The V_O–B_Si pair in zircon-type HfSiO4 (Cs geometry, charge q = +1) was studied in DFT-r2SCAN, where its mean distance from B to 3 O neighbours (for the defect's B) equals 1.388 Å and its net spin moment equals 0 μB.